Computed values

Formula, System, Theory, Quadrupole coupling eQVzz/h of ⁶⁹Ga [MHz], Net spin on the atom (in its Voronoi cell) [electrons]
GaN, "fluorine–iron defect pair (F_N–Fe_Ga), charge +2, spin 5/2, about Cs symmetry, nucleus: Ga with 4 N at 1.93 to 1.96 Å, 3.2 Å from the atom with the most spin, mean of 2 alike, the lower in isotropic coupling's size of 2 such", r2SCAN on HSE06 geometries, -8.85, 0.012